First-principles data

Within scalar-relativistic r²SCAN, an isolated pair of neutral Nb and La atoms (lowest electronic state found, classical scattering by the repulsive part of the potential, Nb striking La at rest, by laboratory energy) (remark: not checked against measurements) is found to have a stopping cross section due to elastic nuclear collisions at 167 eV of 429 eV Å², a stopping cross section due to elastic nuclear collisions at 501 eV of 838 eV Å², a stopping cross section due to elastic nuclear collisions at 1669 eV of 1550 eV Å² and a stopping cross section due to elastic nuclear collisions at 5007 eV of 2520 eV Å².